Calculated properties

When a cluster of 3 Cu atoms on a MoTe2 monolayer (lowest flat-lying form) is calculated with r²SCAN+rVV10, the shortest Cu-Cu distance within the cluster is 2.31 Å, the shortest distance to a surface Te atom is 2.48 Å, the net Bader charge on the cluster is 0.26 e, the net Hirshfeld spin moment on the cluster is 0.0 μB and the adhesion energy against the free cluster frozen in this shape (positive if bound) is 2.54 eV.
We ran LAK on r²SCAN geometries on an O atom (bonded to 1 In, 1 Ga and 2 Zn; 3.40 Å from the defect) at interstitial H (charge +1; as a hydroxyl; nearest metals Zn at 2.3 Å, Zn at 2.3 Å, Zn at 2.6 Å, Zn at 2.6 Å and In at 2.8 Å) in amorphous InGaZnO4 (remark: such values missed their lab check; a learned potential made the glass) and found that its quadrupole coupling C_Q of ¹⁷O is 1.88 MHz.
When a pair of neutral Cu and Ru atoms in vacuum (lowest electronic state found, head-on collision, by centre-of-mass energy) is calculated with scalar-relativistic ωB97M-V (remark: not checked against measurements), the distance of closest approach (at 1000 eV) is 0.607 Å and the distance of closest approach (at 3000 eV) is 0.4338 Å.
When the reaction C2H2(g) → C2H2* (addition to dangling bonds; one C atom bonds to each site) at two top atoms that surface each other across a trough (bare Si and bare Si) on otherwise H-covered Si(110) (1.25 nm² cell) is calculated with RPBE//r²SCAN+rVV10 (remark: not checked against measurements), the reaction energy (from the separated reactants to the product) is -2.28 eV.
We ran rev-vdW-DF2 on CH3N(CH3)CH2CHN(C)CH3 adsorbed on Al/Co-terminated CoAl(110) (remark: this method missed its lab check) and found that its formation energy (against CH4(g), NH3(g) and H2(g)) is 5.34 eV.
When a top Hf atom (originally bonded to 6 F) carrying 2 Cl (the surface has 2 F fewer) on HfF4(100) surface (1.52 nm² cell) is calculated with r²SCAN+rVV10 (remark: a state may be metastable), the Bader charge of the Hf atom is 2.75 e, the total Bader charge of the ligands is -1.21 e, the outward displacement of the Hf atom is 0.07 Å, the length of the Hf atom's shortest bond to the surface is 2.11 Å and the number of the Hf atom's remaining bonds to the surface is 5.
When an O atom (bonded to C, and to Mo of the surface) of intact adsorbed tricarbonyl(1,3-cyclohexadiene)ruthenium on clean Mo(110) (coverage 0.89 per nm²) is calculated with r²SCAN on r²SCAN+rVV10 geometries, the Bader charge of O (ground state) is -1.17 e, the Bader charge of O (with the core hole, counting its charge) is -0.78 e and the adsorbate's gain of Bader electrons with the core hole (which overstates the charge transfer) is 0.85.
When Ta2La3N6 (I4/mmm, No. 139) (r2SCAN structure) is calculated with HSE06 + Boltzmann transport with a constant relaxation time (remark: the same calculation in r2SCAN missed its lab check on Hall coefficients for a constant mean free path; so anisotropic that a polycrystal's value can lie far from the mean; numerically unsure, as it hardly conducts in one direction), the ordinary weak-field Hall coefficient at 295 K (negative if electron-like) (field along a) is -12.9 ×10⁻¹⁰ m³/C, the ordinary weak-field Hall coefficient at 295 K (negative if electron-like) (field along c) is -13.4 ×10⁻¹⁰ m³/C and the ordinary weak-field Hall coefficient at 295 K (negative if electron-like) (averaged over directions) is -13.1 ×10⁻¹⁰ m³/C.
When the gas-phase ion-pair formation e⁻ + MoCpBr2 → MoBr2⁻ + Cp⁺ + e⁻ is calculated with B2GP-PLYP-D3(BJ)//ωB97X-D3(BJ) (remark: not checked against measurements), the thermochemical threshold energy at 0 K is 9.64 eV.
We ran r²SCAN-D4/SMD//B3LYP-D4 on aqueous-phase HBr attack cleaving the Ti–N linkage of the Ti(OH)3-NHTi(OH)3 cluster representing an oxidized titanium nitride surface (3 further explicit waters, etchant at 1 mol/L, its parts already together, a path on which the metal first binds the new group) (remark: this method missed its lab check; the vibrations don't confirm a saddle; includes the metal's uptake of water; the metal may hold too few waters; forms with a further bridge, which can be much lower, were left out) and found that its Gibbs energy of the first transition state relative to the separated reactants (Ti-Br forms, 25 °C) is -33.3 kJ/mol.
When CH3C(O)CHCHCHCH on Ru(0001) is calculated with optB88-vdW//rev-vdW-DF2 (remark: the same calculation in rev-vdW-DF2 missed its lab check), the formation energy (against CH4(g), H2O(g) and H2(g)) is 4.38 eV.
When gaseous BMe2(NH3) (name: amminedimethylboron) is calculated with B2GP-PLYP-D3(BJ)//ωB97X-D3(BJ) (remark: not checked against measurements; the ion is at best metastable; a dipole-bound anion wouldn't show in this basis), the adiabatic electron affinity (the anion is in loosely held pieces) is -0.52 eV.